[VASP (PBEsol with hybrid band edges)] Cu2O grown in a hydrogen ambient (10^0 bar, 990 °C, anion share 0) with Li at a doping level of 10^19.6 cm⁻³ (remark: hydrogen from H2 or its compound with the anion, whichever gives it the lower chemical potential): acceptor energy level = 0.145 eV, common logarithm of the compensating charge per cubic centimetre = 19.19, decimal logarithm of the solubility in atoms per cubic centimetre = 21.34, dopant chemical potential relative to saturation = -0.437 eV
[DFT (r2SCAN)] orthorhombic B2 La1 Rh2 [#70]: density = 8.06 g/cm³, energy relative to the most stable decomposition products = -9 meV/atom, atomisation energy per atom = 6.20 eV per atom, density of states at the Fermi energy = 0.38 per eV per atom
[our DFT code (r2SCAN)] Si:B ([B] = 10^20 cm⁻³) grown at 1200 °C (remark: an upper limit): common logarithm of the compensating charge per cubic centimetre = 12
[r2SCAN+rVV10] tetragonal Ge1 Se1 Th1 [#129]: volume per atom = 24 Å^3/atom
[DFT (r2SCAN)] tetragonal Pa1 Se1 Si1 [#139] (remark: the magnetic order is undecided): magnetization M = 0.1 μB/atom
[r2SCAN+D4] tetragonal YOCl [P4/nmm]: computed smallest direct band-gap energy Eg,dir = 5.57 eV
[r2SCAN+rVV10] monoclinic C1 La2 O2 [#12]: density = 6.44 g/cm³, atomisation energy per atom = 6.96 eV per atom, density of states at the Fermi energy = 0.189 per eV per atom
[DFT (r2SCAN)] hexagonal Cu1 S1 [#186]: ΔEf = -0.3 eV per atom [measured: Cu1 S1 (hexagonal, P63/mmc): formation enthalpy -0.275 eV/atom]